Simulation summary

Q: What does r2SCAN+D3(BJ) give for an atomically thin sheet of Sb$_6$S$_3$Se$_2$Te$_4$ (space group Cm) (1-layer-thick film) (remark: doubtful)?
A: The electron affinity is 4.34 eV.

Task: estimate the HSE06+D3 result for an atomically thin sheet of GaTeSiAs (space group P3m1) (N = 2 layers) (remark: doubtful).
Answer: electron affinity 4.28 eV

Q: What does rSCAN give for a sheet of PbFAt (space group P4/nmm) (2 layers)?
A: The electron affinity is 4.22 eV.

Q: What does DFT (LDA) give for a half-Heusler TiRhSb(110) slab (film 10.7 angstroms in thickness)?
A: The electron affinity is 4.40 eV.

Task: estimate the DFT-r2SCAN result for the point defect Cl$_{O}$ (next to 2 Mn and 1 Pd) in a sheet of MnPdO$_4$ (site fraction 1/24) (remark: not the ground state; doubtful).
Answer: electron affinity 6.25 eV

Q: What does DFT-r2SCAN give for a LiAuC$_2$(11-20) slab (space group P-6m2) (film 5.6 angstroms in thickness)?
A: The electron affinity is 4.14 eV.

Q: What does r2SCAN+D3(BJ) give for an atomically thin sheet of WMoSSe$_3$ (space group Pm) (N = 2 layers) (remark: doubtful)?
A: The electron affinity is 4.39 eV.

Task: estimate the rVV10 result for an atomically thin sheet of Sb$_2$S$_3$ (space group P2$_1$/c) (1-layer-thick film) (remark: doubtful: it relaxed to a cell whose proportions differ from the given one's by over 8%).
Answer: electron affinity 3.86 eV

Task: estimate the MS0 result for the (100) surface of In4GaAs5 (space group I-4) (9.5 Å film).
Answer: electron affinity 3.77 eV

Task: estimate the DFT-PBEsol result for the point defect Zn$_{Hg}$ in a sheet of CdHgTe$_2$ (site fraction 1/8).
Answer: electron affinity 4.09 eV

Task: estimate the DFT-PBEsol result for a Fe$_2$P$_2$O$_7$(010) slab (space group C2/m) (film 4.0 angstroms in thickness).
Answer: electron affinity 4.19 eV

Q: What does DFT (LDA) give for an Al$_3$B$_2$As$_5$(100) slab (space group Imm2) (film 7.4 angstroms in thickness)?
A: The electron affinity is 4.94 eV.

Task: estimate the r2SCAN+D3(BJ) result for a CsCuF$_3$(101) slab (space group P4/mbm) (film 11.7 angstroms in thickness).
Answer: electron affinity 5.11 eV

Task: estimate the DFT-PBEsol result for a CsSnFBr$_2$(010) slab (space group P2$_1$/m) (film 10.9 angstroms in thickness).
Answer: electron affinity 2.62 eV

Task: estimate the DFT-r2SCAN result for a Pb$_3$SeTe$_2$(100) slab (space group Pmmn) (film 6.7 angstroms in thickness).
Answer: electron affinity 4.45 eV

Q: What does sX-LDA give for a MgCuP(11-20) slab (space group P6$_3$mc) (film 11.8 angstroms in thickness)?
A: The electron affinity is 3.18 eV.

Task: estimate the MS-PBEl result for a sheet of LaH2I (space group P-3m1) (1 layer).
Answer: electron affinity 3.52 eV

Q: What does DFT-PBEsol give for a RaFAt(100) slab (space group P4/nmm) (film 9.6 angstroms in thickness)?
A: The electron affinity is 2.05 eV.

Q: What does DFT (LDA) give for a CaBe$_2$N$_2$(100) slab (space group I4/mcm) (film 11.1 angstroms in thickness)?
A: The electron affinity is 3.32 eV.

Task: estimate the mBEEF result for a Sr$_4$SbTe$_2$Cl(100) slab (space group I4/mmm) (film 16.3 angstroms in thickness).
Answer: electron affinity 2.27 eV

Task: estimate the PBEsol+D3 result for the (010) surface of Na4TlI5 (space group Immm) (9.9 Å film).
Answer: electron affinity 2.26 eV

Q: What does r2SCAN+SOC give for the (100) surface of Ba2Cu2Cd2S5 (space group C2/m) (6.6 Å film)?
A: The electron affinity is 2.04 eV.

Task: estimate the DFT-r2SCAN result for a FrRb$_2$Br$_3$(10-10) slab (space group P-3m1) (film 4.3 angstroms in thickness).
Answer: electron affinity 1.42 eV

Task: estimate the DFT-PBEsol result for a Cd$_3$O$_2$S(010) slab (space group Cc) (film 17.0 angstroms in thickness).
Answer: electron affinity 5.53 eV

Task: estimate the DFT-HSE06 result for a TiVO$_4$(010) slab (space group Imm2) (film 5.6 angstroms in thickness).
Answer: electron affinity 4.35 eV

Task: estimate the DFT-HSE06 result for a Pb$_5$HgTe$_6$(010) slab (space group C2/m) (film 6.8 angstroms in thickness).
Answer: electron affinity 4.25 eV

Q: What does DFT-PBEsol give for an atomically thin sheet of TiCrCl$_6$?
A: The electron affinity is 5.07 eV.

Q: What does DFT (LDA) give for an atomically thin sheet of Sn$_4$PtS$_9$Se (space group Cm) (N = 2 layers) (remark: doubtful)?
A: The electron affinity is 5.29 eV.

Q: What does DFT-r2SCAN give for the point defect Te$_{Se}$ (site 1 of 6) in a sheet of WMo$_4$S$_4$Se$_6$ (site fraction 1/12) (remark: doubtful)?
A: The electron affinity is 4.27 eV.

Task: estimate the DFT-HSE06 result for the (11-20) surface of ScAlN2 (space group P3m1) (8.3 Å film).
Answer: electron affinity 1.78 eV

Task: estimate the HISS result for the (110) surface of MgZn2Te3 (space group C2221) (17.7 Å film).
Answer: electron affinity 3.49 eV

Q: What does HISS give for the (11-20) surface of KCuCl2 (space group R-3m) (9.7 Å film)?
A: The electron affinity is 1.63 eV.